At the HSE06 level, GeO5Sc2 [#36] shows a formation enthalpy of -2.9 eV/atom.